DFT results

Q: What does optB88-vdW give for the (110) surface of MgCuP [F-43m] (4.1 Å film)?
A: The electron affinity is 2.98 eV.

Q: What does HSE06 hybrid DFT give for a (112̄0) slab of BiZnSrH [P3m1] (film thickness 9.0 Å)?
A: The electron affinity is 2.64 eV.

Task: estimate the r2SCAN+D3(BJ)-ATM result for a (110) slab of WHfO₄ [I4₁md] (film thickness 7.2 Å).
Answer: electron affinity 3.93 eV

Task: estimate the DFT-LDA result for a 2D sheet of Ga₆Te₅Se (remark: doubtful).
Answer: electron affinity 3.96 eV

Q: What does r2SCAN meta-GGA give for a (001) slab of SmKF₄ [Pnma] (film thickness 15.3 Å)?
A: The electron affinity is 4.18 eV.

Task: estimate the r2SCAN meta-GGA result for a (100) slab of Zn₄O₃S [I4̄2m] (film thickness 7.2 Å).
Answer: electron affinity 4.29 eV

Task: estimate the DFT (PBEsol) result for a (110) slab of Cu₂LaF₆ [C2/m] (film thickness 7.4 Å).
Answer: electron affinity 5.25 eV

Task: estimate the r2SCAN+D3(BJ)-ATM result for a (010) slab of ordered CdS₀.₆Se₀.₂Te₀.₂ [Imm2] (film thickness 4.3 Å).
Answer: electron affinity 3.59 eV

Task: estimate the PBEsol+D3(BJ) result for the (010) surface of Hg3Zn2Se2Te3 [Cm] (6.5 Å film).
Answer: electron affinity 3.91 eV

Task: estimate the TASK result for a (101) slab of magnesium indium selenide [I4̄2m] (film thickness 20.7 Å).
Answer: electron affinity 4.32 eV

Task: estimate the HSE06 hybrid DFT result for a (112̄0) slab of ordered Ga₀.₄Al₀.₆As₀.₄Sb₀.₆ [R3m] (film thickness 4.2 Å).
Answer: electron affinity 3.50 eV

Task: estimate the DFT (PBEsol) result for the (100) surface of SrAu2SnS4 [I222] (12.9 Å film).
Answer: electron affinity 4.35 eV

Task: estimate the r2SCAN meta-GGA result for a (001) slab of gallium orthoniobate [P2/c] (film thickness 4.9 Å).
Answer: electron affinity 4.24 eV

Q: What does HSE06+D3(BJ) give for a 2D sheet of AsP [P3m1] (4-layer-thick film) (remark: doubtful)?
A: The electron affinity is 5.31 eV.

Q: What does r2SCAN meta-GGA give for a (010) slab of GaInTe₃ [Cc] (film thickness 19.2 Å)?
A: The electron affinity is 4.26 eV.

Q: What does r2SCAN+D3(BJ) give for the (110) surface of AuBiO2 [P21/m] (9.2 Å film)?
A: The electron affinity is 4.21 eV.

Q: What does DFT (PBEsol) give for a (101̄0) slab of ordered Cs₀.₅K₀.₅NaTe [P3̄m1] (film thickness 9.3 Å)?
A: The electron affinity is 2.61 eV.

Task: estimate the HSE06 hybrid DFT result for a (112̄0) slab of BeNaP [P6̄m2] (film thickness 3.7 Å).
Answer: electron affinity 1.86 eV

Task: estimate the r2SCAN meta-GGA result for a (001) slab of BaSiSe₃ [C2/m] (film thickness 10.7 Å).
Answer: electron affinity 2.46 eV

Task: estimate the HSE06 hybrid DFT result for a 2D sheet of rhombohedral chromic chloride (2-layer-thick film).
Answer: electron affinity 4.51 eV

Task: estimate the TASK result for a sheet of BiSBr [P21/m] (1 layer).
Answer: electron affinity 4.17 eV

Task: estimate the r2SCAN meta-GGA result for the Zn_Ga defect in a sheet of ordered In₀.₇₅Ga₀.₂₅Se₀.₇₅S₀.₂₅ (1/4 substitution) (remark: doubtful).
Answer: electron affinity 5.55 eV

Q: What does r2SCAN meta-GGA give for a 2D sheet of AlGeTe₃?
A: The electron affinity is 3.93 eV.

Task: estimate the DFT (PBEsol) result for a sheet of In4SeS3 (remark: doubtful).
Answer: electron affinity 4.37 eV